DFT results

| Formula | System | Method | Remark | Orders of magnitude by which uptake on Cu(111) is faster than on HfO$_{2}$ at 150 °C | Orders of magnitude by which uptake on Cu(111) is faster than on HfO$_{2}$ at 250 °C | Orders of magnitude by which uptake on Cu(111) is faster than on HfO$_{2}$ at 350 °C |
|---|---|---|---|---|---|---|
| bare Cu(111) surface relative to amorphous HfO$_{2}$ with 6.7 OH nm⁻² | initial uptake of tetrakis(ethylmethylamido)hafnium with no inhibitor, precursor pressure at the surface 10 Pa | transition-state theory on rev-vdW-DF2//r2SCAN+rVV10 (no better than guessing on published processes) | this method missed its lab check on sticking probabilities; first steps on ideal surfaces, not a film's selectivity; one patch of a glass that a learned potential made; this approach missed its lab check on selectivity; uptake on Cu(111) may be too high; uptake on HfO2 may be too high | 0.0 | -0.4 | -1.5 |